Simulation summary

Formula & Space group & Case & Theory & Remark & Result \\
\hline
tetragonal Ag$_2$BeGeO$_4$ & No. 82 & - & GGA-PBEsol & - & Hill-averaged shear modulus G$_H$ 20.99 GPa; VRH Young's modulus 59.74 GPa; stiffness matrix element C11 179.3 GPa; stiffness matrix element C12 123.5 GPa; stiffness matrix element C13 110.8 GPa; stiffness matrix element C33 139.6 GPa \\
trigonal chromium cadmium gallium fluoride (CrCdGaF$_6$) & No. 149 & - & SevenNet-l3i5 (machine-learned potential) & - & Hill-averaged shear modulus G$_H$ 9.43 GPa; VRH Young's modulus 25.62 GPa; stiffness matrix element C11 73.60 GPa; stiffness matrix element C12 54.22 GPa; stiffness matrix element C13 22.58 GPa; stiffness matrix element C33 20.15 GPa \\
HfZrPd2 & Pmmm & - & PET-OMAD-S (machine-learned potential) & doubtful & Hill-averaged shear modulus G$_H$ 22.95 GPa; VRH Young's modulus 65.24 GPa; ν$_{VRH}$ 0.421; polycrystalline longitudinal sound velocity 3.889 km/s; transverse acoustic velocity v$_T$ in polycrystalline form 1.434 km/s; Debye temperature Θ$_D$ from the average sound velocity 185.1 K \\
rhombohedral Zn$_2$Cd$_3$S$_3$Se$_2$ & No. 160 & - & PET-OMat-S (machine-learned potential) & - & Hill-averaged shear modulus G$_H$ 20.82 GPa; VRH Young's modulus 55.30 GPa; stiffness matrix element C11 85.96 GPa; stiffness matrix element C12 38.93 GPa; stiffness matrix element C13 34.05 GPa; stiffness matrix element C33 96.59 GPa \\
hexagonal ordered Li$_3$Sb$_{0.5}$As$_{0.5}$ & No. 187 & m/n superlattice, m = 1, n = 1 & PET-OMAD-S (machine-learned potential) & - & Hill-averaged shear modulus G$_H$ 25.42 GPa; VRH Young's modulus 59.84 GPa; Γ-point frequency of the computational cell's topmost phonon branch 458.1 cm⁻¹; ν$_{VRH}$ 0.177; polycrystalline longitudinal sound velocity 4.790 km/s; transverse acoustic velocity v$_T$ in polycrystalline form 3.000 km/s \\
orthorhombic magnesium zinc oxide (Mg$_6$ZnO$_7$) & No. 71 & - & GGA-PBEsol & - & Hill-averaged shear modulus G$_H$ 116.3 GPa; VRH Young's modulus 282.3 GPa; ν$_{VRH}$ 0.214; polycrystalline longitudinal sound velocity 8.848 km/s; transverse acoustic velocity v$_T$ in polycrystalline form 5.337 km/s \\
orthorhombic Co$_4$La$_2$SbAs$_3$ & No. 38 & - & SevenNet-0 (machine-learned potential) & - & Hill-averaged shear modulus G$_H$ 19.36 GPa; VRH Young's modulus 53.48 GPa; Γ-point frequency of the computational cell's topmost phonon branch 277.0 cm⁻¹; enthalpy of mixing ΔH$_{mix}$ from the I4/mmm end members LaCo$_2$As$_2$ and LaCo$_2$Sb$_2$ -6.010 meV atom⁻¹; ν$_{VRH}$ 0.381; polycrystalline longitudinal sound velocity 3.589 km/s \\
orthorhombic Sc-Ta compound ScTa$_5$ & No. 65 & - & PET-MAD-S 1.6 (machine-learned potential) & - & Hill-averaged shear modulus G$_H$ 31.23 GPa; VRH Young's modulus 86.84 GPa; ν$_{VRH}$ 0.390; polycrystalline longitudinal sound velocity 3.511 km/s; transverse acoustic velocity v$_T$ in polycrystalline form 1.490 km/s; Debye temperature Θ$_D$ from the average sound velocity 189.0 K \\
LaSbO4 & C2/c & - & GGA-PBEsol & - & Hill-averaged shear modulus G$_H$ 62.84 GPa; VRH Young's modulus 162.8 GPa; ν$_{VRH}$ 0.295; polycrystalline longitudinal sound velocity 5.765 km/s; transverse acoustic velocity v$_T$ in polycrystalline form 3.107 km/s \\
monoclinic Sn$_2$CaSrTe$_3$S & No. 6 & - & PET-OMat-S (machine-learned potential) & - & Hill-averaged shear modulus G$_H$ 17.62 GPa; VRH Young's modulus 43.93 GPa; Γ-point frequency of the computational cell's topmost phonon branch 201.2 cm⁻¹; enthalpy of mixing ΔH$_{mix}$ from the P2/m end members SrCaSn$_2$Te$_4$ and SrCaSn$_2$S$_4$ 26.07 meV atom⁻¹; ν$_{VRH}$ 0.246; polycrystalline longitudinal sound velocity 3.283 km/s \\
Zr2InN & R3m & - & MACE-MPA-0 (machine-learned potential) & - & Hill-averaged shear modulus G$_H$ 66.91 GPa; VRH Young's modulus 173.8 GPa; stiffness matrix element C11 229.5 GPa; stiffness matrix element C12 92.27 GPa; stiffness matrix element C13 101.9 GPa; stiffness matrix element C33 249.2 GPa \\
cubic barium hexafluorosilicate (BaSiF$_6$) & No. 225 & - & PBEsol+D3 & - & Hill-averaged shear modulus G$_H$ 15.12 GPa; VRH Young's modulus 41.16 GPa; stiffness matrix element C11 129.6 GPa; stiffness matrix element C12 9.20 GPa; stiffness matrix element C44 2.78 GPa \\
Cd3ZnSTe3 & R3m & - & Stillinger-Weber (force field) & - & Hill-averaged shear modulus G$_H$ 22.97 GPa; VRH Young's modulus 59.54 GPa; stiffness matrix element C11 82.26 GPa; stiffness matrix element C12 33.61 GPa; stiffness matrix element C13 30.54 GPa; stiffness matrix element C33 84.00 GPa \\
cubic rubidium tin hydride (Rb$_2$SnH$_6$) & No. 225 & - & PET-OMat-S (machine-learned potential) & - & Hill-averaged shear modulus G$_H$ 6.08 GPa; VRH Young's modulus 15.50 GPa; stiffness matrix element C11 18.72 GPa; stiffness matrix element C12 7.89 GPa; stiffness matrix element C44 6.57 GPa; ν$_{VRH}$ 0.275 \\
monoclinic yttrium niobate (YNbO$_4$) & No. 13 & - & MACE-MPA-0+D3(BJ) (machine-learned potential) & - & Hill-averaged shear modulus G$_H$ 62.75 GPa; VRH Young's modulus 165.4 GPa; ν$_{VRH}$ 0.318; polycrystalline longitudinal sound velocity 6.560 km/s; transverse acoustic velocity v$_T$ in polycrystalline form 3.391 km/s; Debye temperature Θ$_D$ from the average sound velocity 487.5 K \\
tetragonal ordered Zr$_{0.5}$Ti$_{1.5}$Ta & No. 123 & - & SevenNet-0 (machine-learned potential) & doubtful: it relaxed to a cell whose proportions differ from the given one's by over 8% & Hill-averaged shear modulus G$_H$ 6.22 GPa; VRH Young's modulus 18.37 GPa; stiffness matrix element C11 136.9 GPa; stiffness matrix element C12 116.8 GPa; stiffness matrix element C13 117.0 GPa; stiffness matrix element C33 139.7 GPa \\
monoclinic CdCu$_2$SiS$_4$ & No. 7 & - & PET-OMat-S (machine-learned potential) & - & Hill-averaged shear modulus G$_H$ 28.20 GPa; VRH Young's modulus 74.68 GPa; ν$_{VRH}$ 0.324; polycrystalline longitudinal sound velocity 5.083 km/s; transverse acoustic velocity v$_T$ in polycrystalline form 2.593 km/s; Debye temperature Θ$_D$ from the average sound velocity 320.9 K \\
tetragonal Mg-Sc-Hf compound MgSc$_2$Hf & No. 123 & - & PET-MAD-S 1.6 (machine-learned potential) & - & Hill-averaged shear modulus G$_H$ 26.55 GPa; VRH Young's modulus 68.44 GPa; stiffness matrix element C11 105.7 GPa; stiffness matrix element C12 11.40 GPa; stiffness matrix element C13 44.08 GPa; stiffness matrix element C33 75.87 GPa \\
trigonal GaAl$_2$PBi$_2$ & No. 156 & - & PET-OMAD-S (machine-learned potential) & - & Hill-averaged shear modulus G$_H$ 21.08 GPa; VRH Young's modulus 55.21 GPa; stiffness matrix element C11 74.90 GPa; stiffness matrix element C12 34.01 GPa; stiffness matrix element C13 30.78 GPa; stiffness matrix element C33 95.21 GPa \\
rhombohedral Bi$_2$Sb$_2$S$_3$Te$_3$ & No. 166 & - & DFT-LDA & - & Hill-averaged shear modulus G$_H$ 26.96 GPa; VRH Young's modulus 67.81 GPa; stiffness matrix element C11 94.36 GPa; stiffness matrix element C12 31.61 GPa; stiffness matrix element C13 31.24 GPa; stiffness matrix element C33 56.28 GPa \\
BiF₄K & P4/mmm, tetragonal & - & GGA-PBEsol & - & Hill-averaged shear modulus G$_H$ 28.41 GPa; VRH Young's modulus 73.70 GPa; stiffness matrix element C11 124.2 GPa; stiffness matrix element C12 48.00 GPa; stiffness matrix element C13 33.19 GPa \\
rhombohedral Zn$_6$MgSe$_6$Te & No. 160 & - & PET-OMat-S+D3(BJ) (machine-learned potential) & - & Hill-averaged shear modulus G$_H$ 22.91 GPa; VRH Young's modulus 60.59 GPa; stiffness matrix element C11 93.21 GPa; stiffness matrix element C12 39.60 GPa; stiffness matrix element C13 34.85 GPa; stiffness matrix element C33 107.8 GPa \\
orthorhombic In$_3$B$_2$As$_5$ & No. 44 & - & PET-OMat-S+D3(BJ) (machine-learned potential) & - & Hill-averaged shear modulus G$_H$ 37.17 GPa; VRH Young's modulus 95.43 GPa; ν$_{VRH}$ 0.284; empirically estimated Vickers hardness 5.612 GPa; polycrystalline longitudinal sound velocity 4.644 km/s; transverse acoustic velocity v$_T$ in polycrystalline form 2.551 km/s \\
Al3As2P & Imm2 & - & MACE-MPA-0+D3(BJ) (machine-learned potential) & - & Hill-averaged shear modulus G$_H$ 38.04 GPa; VRH Young's modulus 100.6 GPa; ν$_{VRH}$ 0.322; empirically estimated Vickers hardness 5.744 GPa; polycrystalline longitudinal sound velocity 6.608 km/s; transverse acoustic velocity v$_T$ in polycrystalline form 3.386 km/s \\
tetragonal beryllium osmium germanide (BeOsGe) & No. 107 & - & GGA-PBEsol & - & Hill-averaged shear modulus G$_H$ 170.1 GPa; VRH Young's modulus 409.2 GPa; stiffness matrix element C11 423.4 GPa; stiffness matrix element C12 128.1 GPa; stiffness matrix element C13 123.2 GPa \\
ZrTiFeAl3 & R3m & - & EAM (force field) & doubtful: it relaxed to a cell whose proportions differ from the given one's by over 8% & Hill-averaged shear modulus G$_H$ 40.44 GPa; VRH Young's modulus 108.6 GPa; stiffness matrix element C11 189.1 GPa; stiffness matrix element C12 97.28 GPa; stiffness matrix element C13 83.29 GPa; stiffness matrix element C33 143.3 GPa \\
monoclinic Al$_2$Ag$_2$STe$_3$ & No. 5 & - & PET-OMAD-S (machine-learned potential) & - & Hill-averaged shear modulus G$_H$ 17.31 GPa; VRH Young's modulus 46.52 GPa; ν$_{VRH}$ 0.343; polycrystalline longitudinal sound velocity 3.736 km/s; transverse acoustic velocity v$_T$ in polycrystalline form 1.825 km/s; Debye temperature Θ$_D$ from the average sound velocity 202.6 K \\
hexagonal zirconium titanium silicide (ZrTiSi) & No. 189 & - & PET-MAD-S 1.6 (machine-learned potential) & - & Hill-averaged shear modulus G$_H$ 68.93 GPa; VRH Young's modulus 172.7 GPa; stiffness matrix element C11 206.9 GPa; stiffness matrix element C12 67.22 GPa; stiffness matrix element C13 85.59 GPa; stiffness matrix element C33 160.5 GPa \\
orthorhombic TiGe$_3$O$_8$ & No. 21 & - & GGA-PBEsol & - & Hill-averaged shear modulus G$_H$ 77.52 GPa; VRH Young's modulus 203.9 GPa; Γ-point frequency of the computational cell's topmost phonon branch 808.1 cm⁻¹; enthalpy of mixing ΔH$_{mix}$ from the I41/amd end members TiO$_2$ and GeO$_2$ 13.43 meV atom⁻¹; ν$_{VRH}$ 0.315; polycrystalline longitudinal sound velocity 7.539 km/s \\
monoclinic BaAuNaTeSe & No. 3 & - & PET-OMat-S (machine-learned potential) & - & Hill-averaged shear modulus G$_H$ 8.23 GPa; VRH Young's modulus 22.16 GPa; Γ-point frequency of the computational cell's topmost phonon branch 214.5 cm⁻¹; enthalpy of mixing ΔH$_{mix}$ from the P2/c end members NaAuBaSe$_2$ and NaAuBaTe$_2$ 7.319 meV atom⁻¹; ν$_{VRH}$ 0.346; polycrystalline longitudinal sound velocity 2.520 km/s \\
rhombohedral Ru-Ni-Ag compound RuNi$_2$Ag & No. 166 & - & PET-OMat-S (machine-learned potential) & - & Hill-averaged shear modulus G$_H$ 74.82 GPa; VRH Young's modulus 196.3 GPa; stiffness matrix element C11 321.7 GPa; stiffness matrix element C12 135.5 GPa; stiffness matrix element C13 94.10 GPa; stiffness matrix element C33 283.3 GPa \\
trigonal Ba$_3$Se$_2$Te & No. 164 & - & PET-OMat-S+D3(BJ) (machine-learned potential) & - & Hill-averaged shear modulus G$_H$ 20.10 GPa; VRH Young's modulus 50.73 GPa; stiffness matrix element C11 60.51 GPa; stiffness matrix element C12 19.10 GPa; stiffness matrix element C13 26.89 GPa; stiffness matrix element C33 52.82 GPa \\